Calculated properties

Within revTPSS, δ-Er₂S₃ (P2₁/m, no. 11) is found to have an energy of formation of -2.1 eV per atom.
Li3NiCoMnO6 (C2) was studied in rev-vdW-DF2, where its spin moment of Ni equals 1.42 μB and its spin moment of Mn equals 2.41 μB.